DFT results

We ran r²SCAN+rVV10 on a free-standing (100) slab of nonpolar orthorhombic (Pbcn) Hf$_{0.5}$Zr$_{0.5}$O$_2$ with 6 cation layers (indexing cell: 4.9 × 5.7 × 5.2 Å, cation order: alternating Hf/Zr planes, HF coverage: 1 per 30 Å² cell on each face) (remark: the same calculation in HSE06 missed its lab check; sensitive to the arrangement of H; the k-mesh can miss a band edge) and found that its ionization energy from the bulk VBM averaged over both surfaces is 8.25 eV.